DFT results

Crystal & Case & Functional & Remark & Si 2p3/2 core-level binding energy (CLBE, from the surface's pre-adsorption vacuum level, aligned to one measured peak) [eV] & Si 2p3/2 binding energy shift relative to the substrate peak [eV] \\
\hline
(110) face of silicon whose topmost atoms each carry a single hydrogen atom & surface Si atom (bonded to Si, and to 3 F of the adsorbate; 2.3 Å above the adsorbate-free surface's top heavy atom) beside reacted ClF3 (split into Cl (on Si) and 3 × F (on Si)), at a coverage of 0.80/nm² & HSE06 ΔSCF on r²SCAN+rVV10 geometries & other products may be lower & 107.57 & 3.62 \\